Computed values

- Mn₃CuPo₄ (P4/nmm): r2SCAN magnetic moment per atom 0.00 μB per atom
- ordered BaGe₀.₅Si₀.₅P₂ (Fddd): r2SCAN E_form -0.72 eV per atom
- RbBC₇ (P-6m2): r²SCAN+rVV10 E_form -0.12 eV per atom
- Sn₂NbSiS₆ (P2₁): r²SCAN+rVV10 average volume per atom 23.6 Å3/atom